non-crystalline InGaZnO₄, O atom (bonded to 3 In and 1 Zn; 3.48 Å from the defect) at an O vacancy holding one H (charge -1; as H on metal; the missing O was bonded to 2 In and 1 Zn; nearest metals In at 1.9 Å, Zn at 2.2 Å, In at 2.2 Å, Ga at 3.3 Å and Ga at 3.6 Å) | HSE06 on r2SCAN geometries (remark: such values missed their lab check; a learned potential made the glass; it may ionize in a larger cell; metals trap two of the electrons, and in HSE06 such forms are almost never as stable as charge +1; includes a lasting rearrangement of the glass) | ¹⁷O quadrupolar coupling constant C_Q -2.59 MHz